DFT results

r2SCAN's bands fitted to HSE06's (with spin-orbit coupling) run on Ag₂InGaTe₄ in I4̄ finished: Eg of the adopted band structure in HSE06 with spin-orbit interaction = 1.07 eV